Calculated properties

At the HSE level, In on Si's site near the interface of amorphous SiO2 on amorphous InGaZnO4 (model 2) (3.0 Å into the amorphous SiO2 from interface 1, at a site bonded to 4 O) (remark: one site in one model; involves a charge at which the stack's own anions bond to each other; this method missed its lab check; includes rebonding) shows a ΔQ (+1/-1) of 13.3 amu^½ Å.
According to HSE, a nearest-neighbor Zn_Ga–Mg_Ga pair in wurtzite gallium nitride (net spin 2 μB at charge 0 and 1 μB at charge -1) (remark: depends on the cell's size) has a ΔQ (0/-1) of 0.52 amu^½ Å and a maximum ionic displacement between the 0 and -1 charge states of 0.03 angstrom.
At the r²SCAN level, Fe_Ga in CuAu-I ordered In0.5Ga0.5As (net spin 5 μB at charge 0 and 4 μB at charge -1) (remark: one charge would lose its carrier to a band) shows a ΔQ (0/-1) of 1.22 amu^½ Å and a maximum ionic displacement between the 0 and -1 charge states of 0.03 angstrom.
At the DD-r²SCAN level, Ti on Hf's site next to interstitial Li in monoclinic HfO2 in P21/c (net spin 1 μB at charge +2 and 0 μB at charge +1) (remark: the same atoms are lower as another defect) shows a ΔQ (+2/+1) of 3.12 amu^½ Å and a maximum ionic displacement between the +2 and +1 charge states of 0.18 angstrom.
According to HSE06+D3(BJ), a Mo vacancy near the amorphous HfO2/monolayer MoS2 interface (3.0 Å into the monolayer MoS2 from interface 1, at a site bonded to 6 S) (remark: one site in one model; includes a wider rearrangement of the stack; the carrier is trapped on other atoms nearby; not converged with the cell's size; this method missed its lab check; includes rebonding) has a ΔQ (0/-2) of 19.8 amu^½ Å.
At the DD-r²SCAN level, a nearest-neighbor V_C–S_C pair in 4H-silicon carbide (on the hexagonal site of C and the quasi-cubic site of C, net spin 0 μB at charge +2 and 1 μB at charge +1) shows a ΔQ (+2/+1) of 2.74 amu^½ Å and a maximum ionic displacement between the +2 and +1 charge states of 0.39 angstrom.
According to HSE, oxygen vacancy near the a-La2O3/a-HfO2 interface (5.4 Å into the amorphous HfO2 from interface 1, at a site bonded to 3 Hf) (remark: one site in one model; the glass itself may hold the carrier; this method missed its lab check; includes rebonding) has a ΔQ (0/-2) of 29.7 amu^½ Å.
According to DD-r²SCAN, N_O in θ-alumina in C2/m, no. 12 (on the O site with 3 Al neighbours at a mean 1.79 Å, net spin 0 μB at charge +1 and 1 μB at charge 0) has a ΔQ (+1/0) of 3.46 amu^½ Å and a maximum ionic displacement between the +1 and 0 charge states of 0.53 angstrom.